With ωB97X-D3(BJ), we obtain for the pre-reaction complex of the gas-phase ligand exchange Ta(CH3)3Cl2 + SiH2Cl2 → Ta(CH3)2Cl3 + SiH2ClCH3 (in the singlet electronic state) a Ta–C distance (bond broken in the reaction) of 2.14 Å, a bond order (Mayer) of the Ta–C bond broken on going from reactants to products of 1.11, a Si–Cl distance (bond broken in the reaction) of 2.05 Å, a bond order (Mayer) of the Si–Cl bond broken on going from reactants to products of 1.12, a d(Ta–Cl) for the bond formed by the reaction of 3.78 Å and a Mayer bond order of the Ta–Cl bond formed in the reaction of 0.06.
With PBE0-D3(BJ), we obtain for gaseous Ta(CH2Ph)Cl4 a Ta-L bond length (L bound through C) of 2.170 Å, a min. d(Ta-Cl) (central atom–ligand) of 2.277 Å, a r_max(Ta–Cl), central atom to ligand of 2.320 Å, an IAO atomic charge at the Ta center of 1.34 e and a net atomic charge of the central tantalum atom by Bader partitioning of 2.51 e.
With ωB97X-D3(BJ), we obtain for gaseous Ta(tBu)F4⁺ (doublet, cation of: (tert-butyl)tetrafluorotantalum) a distance between the central Ta atom and a coordinating C atom of 2.511 Å, a distance between the central Ta atom and a coordinating F atom of 1.828 Å, a smallest ∠(C–Ta–F) of 83 deg, a widest C–Ta–F angle of 180 deg, a smallest angle between two Ta–F bonds at the same Ta atom of 96 deg and a largest F–Ta–F bond angle of 119 deg.
With ωB97X-D3(BJ), we obtain for gaseous Ta(tBu)F4⁻ (doublet, anion of: (tert-butyl)tetrafluorotantalum) a distance between the central Ta atom and a coordinating C atom of 2.202 Å, a distance between the central Ta atom and a coordinating F atom of 1.948 Å, a smallest ∠(C–Ta–F) of 86 deg, a widest C–Ta–F angle of 113 deg, a smallest angle between two Ta–F bonds at the same Ta atom of 84 deg and a largest F–Ta–F bond angle of 161 deg.
Calculations on the saddle point for gas-phase formation of Ta(SiH2CH3)(CH3)2Cl2 from Ta(CH3)3Cl2 and SiH2 by insertion (along the singlet reaction coordinate) with ωB97X-D3(BJ) yield a breaking Ta–C bond length of 2.20 Å, a Mayer bond order of the breaking Ta–C bond of 0.97, a Ta···Si separation in the nascent bond of 4.08 Å, a forming-bond Ta-Si Mayer BO of 0.04, a Si···C separation in the nascent bond of 2.84 Å and a forming-bond Si-C Mayer BO of 0.13.
Calculations on gaseous TaPhF4 with PBE0-D3(BJ) yield a Ta-L bond length (L bound through C) of 2.117 Å, a min. d(Ta-F) (central atom–ligand) of 1.852 Å, a r_max(Ta–F), central atom to ligand of 1.877 Å, an IAO atomic charge at the Ta center of 2.08 e and a net atomic charge of the central tantalum atom by Bader partitioning of 3.03 e.
With ωB97X-D3(BJ), we obtain for gaseous Ta(tBu)Cl4 (name: (tert-butyl)tetrachlorotantalum) a distance between the central Ta atom and a coordinating C atom of 2.131 Å, a shortest Ta–Cl bond length (central atom to ligand) of 2.302 Å, a longest Ta–Cl distance from the central atom to a ligand of 2.320 Å, a smallest ∠(C–Ta–Cl) of 96 deg, a widest C–Ta–Cl angle of 110 deg and a smallest angle between two Ta–Cl bonds at the same Ta atom of 87 deg.
Calculations on gaseous TaMeCl4 (name: tetrachloro(methyl)tantalum) with ωB97X-D3(BJ) yield a distance between Ta and C of 2.134 Å, a shortest Ta–Cl bond length (central atom to ligand) of 2.278 Å, a longest Ta–Cl distance from the central atom to a ligand of 2.312 Å, a smallest ∠(C–Ta–Cl) of 85 deg, a widest C–Ta–Cl angle of 117 deg and a smallest angle between two Ta–Cl bonds at the same Ta atom of 91 deg.
Calculations on gaseous Ta(iPr)Cl4 with PBE0-D3(BJ) yield a Ta-L bond length (L bound through C) of 2.143 Å, a min. d(Ta-Cl) (central atom–ligand) of 2.268 Å, a r_max(Ta–Cl), central atom to ligand of 2.321 Å, an IAO atomic charge at the Ta center of 1.34 e and a net atomic charge of the central tantalum atom by Bader partitioning of 2.50 e.
With ωB97X-D3(BJ), we obtain for gaseous TaEtCl⁻ (triplet, anion of: chloro(ethyl)tantalum) (remark: a ground state's spin is unsure) a distance between the central Ta atom and a coordinating C atom of 2.158 Å, a distance between Ta and Cl of 2.379 Å and a C–Ta–Cl angle of 158 deg.
With ωB97X-D3(BJ), we obtain for gaseous TaMe4⁻ (triplet, anion of: tetramethyltantalum) a distance between the central Ta atom and a coordinating C atom of 2.233 Å, a smallest angle between two Ta–C bonds at the same Ta atom of 103 deg and a largest C–Ta–C bond angle of 122 deg.
With ωB97X-D3(BJ), we obtain for the ligand-exchange pathway from TaCl5 + Al(C2H5)3 to Ta(C2H5)Cl4 + Al(C2H5)2Cl in the gas phase an interatomic distance R(Ta-C) of the newly created bond in the first product of 2.13 Å, a Mayer's bond order for the new tantalum-carbon bond in the first-listed product of 1.06, a Hirshfeld charge of Ta in the first product of 0.62 e, an Al-Cl distance (new bond, second product) of 2.11 Å, a Mayer bond index for the Al-Cl bond formed in the second product of 1.14 and a Hirshfeld charge on Al in the second product of 0.56 e.
With PBE0-D3(BJ), we obtain for gaseous Ta(nBu)Cl4 a Ta-L bond length (L bound through C) of 2.134 Å, a min. d(Ta-Cl) (central atom–ligand) of 2.266 Å, a r_max(Ta–Cl), central atom to ligand of 2.314 Å, an IAO atomic charge at the Ta center of 1.35 e and a net atomic charge of the central tantalum atom by Bader partitioning of 2.52 e.
Calculations on gaseous Ta(iPr)F4⁺ (doublet, cation of: tetrafluoro(isopropyl)tantalum) with ωB97X-D3(BJ) yield a distance between the central Ta atom and a coordinating C atom of 2.505 Å, a distance between the central Ta atom and a coordinating F atom of 1.825 Å, a smallest ∠(C–Ta–F) of 81 deg, a widest C–Ta–F angle of 177 deg, a smallest angle between two Ta–F bonds at the same Ta atom of 97 deg and a largest F–Ta–F bond angle of 119 deg.